At the r2SCAN+rVV10//rev-vdW-DF2 level, solid Zr(C16H29Si)(C7H7) (C16H29Si has SMILES Cc1c(C(C)C)c(C(C)C)c(C)[c-]1[Si](C)(C)C, C7H7 has SMILES C1=CC=C[CH-]C=C1) (molecular crystal, space group Cmce, 4 formula units per primitive cell) (remark: the same calculation in rev-vdW-DF2 missed its lab check on differences between like compounds) shows a sublimation energy excluding zero-point and thermal contributions of 145.4 kJ mol⁻¹ and an estimated sublimation enthalpy ΔH_sub at 298 K (static ΔE_sub − 2RT) of 140.4 kJ mol⁻¹.

At the r2SCAN-D4//rev-vdW-DF2 level, solid La(C5HMe4)3 (C5HMe4 has SMILES Cc1c(C)c(C)[cH-]c1C) (molecular crystal, R-3 symmetry, primitive-cell Z = 2, hypothetical structure with the Ce analogue as template) (remark: the same calculation in rev-vdW-DF2 missed its lab check on differences between like compounds) shows a sublimation energy excluding zero-point and thermal contributions of 135.1 kJ mol⁻¹, a latent heat of sublimation at 298 K of 131.2 kJ mol⁻¹ and a D4 dispersion contribution to the static sublimation energy of 91.5 kJ mol⁻¹.

According to rev-vdW-DF2, the sublimation Ni3(hfac)6(s) → Ni3(hfac)6(g) (molecular crystal, P21/c, Z = 4 (primitive cell), ordered model of the disordered structure) (remark: this method missed its lab check on differences between like compounds; this functional's sublimation energies depend on the pseudopotentials) has a sublimation energy excluding zero-point and thermal contributions of 174.0 kJ mol⁻¹, an estimated sublimation enthalpy ΔH_sub at 298 K (static ΔE_sub − 2RT) of 169.0 kJ mol⁻¹, a negative of the intermolecular lattice energy of 196.8 kJ mol⁻¹ and an intramolecular energy change on going from the crystal conformation to the relaxed gas-phase conformation of -22.8 kJ mol⁻¹.

According to rev-vdW-DF2, solid Fe(C7H6N)(C5H5) (C7H6N has SMILES N#CC[c-]1cccc1) (molecular crystal in the P21/c structure, primitive cell of 4 formula units) (remark: this method missed its lab check on differences between like compounds; this functional's sublimation energies depend on the pseudopotentials) has a sublimation energy excluding zero-point and thermal contributions of 106.1 kJ mol⁻¹, a latent heat of sublimation at 298 K of 100.5 kJ mol⁻¹, a negative of the intermolecular lattice energy of 113.3 kJ mol⁻¹ and an intramolecular energy change on going from the crystal conformation to the relaxed gas-phase conformation of -7.3 kJ mol⁻¹.

At the r2SCAN-D4//rev-vdW-DF2 level, solid Co(C19H29Si) (C19H29Si has SMILES CC1=C(C)C(C[Si]([c-]2cccc2)(C(C)C)C(C)C)=C1C) (molecular crystal in the P21/c structure, primitive cell of 4 formula units) (remark: the same calculation in rev-vdW-DF2 missed its lab check on differences between like compounds) shows a sublimation energy excluding zero-point and thermal contributions of 105.0 kJ mol⁻¹, an estimated sublimation enthalpy ΔH_sub at 298 K (static ΔE_sub − 2RT) of 100.0 kJ mol⁻¹ and a D4 dispersion contribution to the static sublimation energy of 73.7 kJ mol⁻¹.

At the r2SCAN+rVV10//rev-vdW-DF2 level, solid C18H54AsN3Si6 (SMILES C[Si](C)(C)N([As](N([Si](C)(C)C)[Si](C)(C)C)N([Si](C)(C)C)[Si](C)(C)C)[Si](C)(C)C) (molecular crystal, P21/c, Z = 4 (primitive cell), ordered model of the disordered structure) (remark: the same calculation in rev-vdW-DF2 missed its lab check on differences between like compounds) shows a sublimation energy excluding zero-point and thermal contributions of 133.1 kJ mol⁻¹ and an estimated sublimation enthalpy ΔH_sub at 298 K (static ΔE_sub − 2RT) of 128.1 kJ mol⁻¹.

According to r2SCAN-D4//rev-vdW-DF2, solid Fe(C13H19)2 (C13H19 has SMILES C=C(C)[CH-]C1=CCC2CC1C2(C)C) (molecular crystal, P21, Z = 2 (primitive cell)) (remark: the same calculation in rev-vdW-DF2 missed its lab check on differences between like compounds) has a sublimation energy excluding zero-point and thermal contributions of 113.3 kJ mol⁻¹, an estimated sublimation enthalpy ΔH_sub at 298 K (static ΔE_sub − 2RT) of 108.3 kJ mol⁻¹ and a D4 dispersion contribution to the static sublimation energy of 85.9 kJ mol⁻¹.

According to r2SCAN-D4//rev-vdW-DF2, solid Pr(phen)(S2CNEt2)3 (molecular crystal in the P21/c structure, primitive cell of 4 formula units) (remark: the same calculation in rev-vdW-DF2 missed its lab check on differences between like compounds) has a sublimation energy excluding zero-point and thermal contributions of 242.9 kJ mol⁻¹, an estimated sublimation enthalpy ΔH_sub at 298 K (static ΔE_sub − 2RT) of 237.9 kJ mol⁻¹ and a D4 dispersion contribution to the static sublimation energy of 137.2 kJ mol⁻¹.

According to PBE0-D4//rev-vdW-DF2, solid Lu(C10H10F7O2)3(bipy) (C10H10F7O2 has SMILES CC(C)(C)C(=O)C=C([O-])C(F)(F)C(F)(F)C(F)(F)F) (molecular crystal, P21/c symmetry, primitive-cell Z = 4, hypothetical structure with the Dy analogue as template) (remark: the same calculation in rev-vdW-DF2 missed its lab check on differences between like compounds) has a sublimation energy excluding zero-point and thermal contributions of 159.4 kJ mol⁻¹, an estimated sublimation enthalpy ΔH_sub at 298 K (static ΔE_sub − 2RT) of 154.4 kJ mol⁻¹ and a D4 dispersion contribution to the static sublimation energy of 186.9 kJ mol⁻¹.

At the PBE0-D4//rev-vdW-DF2 level, solid Nb(C5H15N2Si)(NtBu)(NMe2)2 (C5H15N2Si has SMILES CN(C)[N-][Si](C)(C)C) (molecular crystal, P21/c symmetry, primitive-cell Z = 8, hypothetical structure with the Ta analogue as template) (remark: the same calculation in rev-vdW-DF2 missed its lab check on differences between like compounds) shows a sublimation energy excluding zero-point and thermal contributions of 94.8 kJ mol⁻¹, an estimated sublimation enthalpy ΔH_sub at 298 K (static ΔE_sub − 2RT) of 89.8 kJ mol⁻¹ and a D4 dispersion contribution to the static sublimation energy of 111.0 kJ mol⁻¹.

At the r2SCAN+rVV10//rev-vdW-DF2 level, solid Os(C7H7O)(C5H5) (C7H7O has SMILES CC([O-])=C1C=CC=C1) (molecular crystal, space group P21/c, 4 formula units per primitive cell, hypothetical packing copied from the Ru analogue) (remark: the same calculation in rev-vdW-DF2 missed its lab check on differences between like compounds) shows a sublimation energy excluding zero-point and thermal contributions of 122.2 kJ mol⁻¹ and a latent heat of sublimation at 298 K of 115.9 kJ mol⁻¹.

According to r2SCAN+rVV10//rev-vdW-DF2, the sublimation Al3(C5Me5)3H6(s) → Al3(C5Me5)3H6(g) (Pna2_1 molecular solid, Z = 4) (remark: the same calculation in rev-vdW-DF2 missed its lab check on differences between like compounds) has a sublimation energy excluding zero-point and thermal contributions of 178.7 kJ mol⁻¹ and an estimated sublimation enthalpy ΔH_sub at 298 K (static ΔE_sub − 2RT) of 173.8 kJ mol⁻¹.

At the PBE0-D4//rev-vdW-DF2 level, the sublimation Mg2(hmds)2(C4H9)2(s) → Mg2(hmds)2(C4H9)2(g) (C4H9 has SMILES [CH2-]CCC) (molecular crystal, space group C2/c, 2 formula units per primitive cell) (remark: the same calculation in rev-vdW-DF2 missed its lab check on differences between like compounds) shows a sublimation energy excluding zero-point and thermal contributions of 127.2 kJ mol⁻¹, an estimated sublimation enthalpy ΔH_sub at 298 K (static ΔE_sub − 2RT) of 122.3 kJ mol⁻¹ and a D4 dispersion contribution to the static sublimation energy of 151.1 kJ mol⁻¹.

According to r2SCAN+rVV10//rev-vdW-DF2, solid Y(C17H29)2(BH4) (C17H29 has SMILES CC(C)(C)c1cc(C(C)(C)C)[c-](C(C)(C)C)c1) (molecular crystal, C2/c symmetry, primitive-cell Z = 2, hypothetical structure with the Tm analogue as template) (remark: the same calculation in rev-vdW-DF2 missed its lab check on differences between like compounds) has a sublimation energy excluding zero-point and thermal contributions of 165.1 kJ mol⁻¹ and an estimated sublimation enthalpy ΔH_sub at 298 K (static ΔE_sub − 2RT) of 160.1 kJ mol⁻¹.

According to r2SCAN+rVV10//rev-vdW-DF2, solid C16H36N2O2Sb2 (SMILES CC(C)(C)[O][Sb]12=[Sb]([O]C(C)(C)C)([N]1C(C)(C)C)[N]2C(C)(C)C) (molecular crystal, space group P21/c, 2 formula units per primitive cell) (remark: the same calculation in rev-vdW-DF2 missed its lab check on differences between like compounds) has a sublimation energy excluding zero-point and thermal contributions of 129.9 kJ mol⁻¹ and a latent heat of sublimation at 298 K of 127.0 kJ mol⁻¹.

At the r2SCAN-D4//rev-vdW-DF2 level, solid Fe(C6H6NO2)3 (C6H6NO2 has SMILES CC(=O)C(C#N)=C(C)[O-]) (molecular crystal in the P21/c structure, primitive cell of 8 formula units) (remark: the same calculation in rev-vdW-DF2 missed its lab check on differences between like compounds) shows a sublimation energy excluding zero-point and thermal contributions of 172.0 kJ mol⁻¹, an estimated sublimation enthalpy ΔH_sub at 298 K (static ΔE_sub − 2RT) of 167.1 kJ mol⁻¹ and a D4 dispersion contribution to the static sublimation energy of 91.3 kJ mol⁻¹.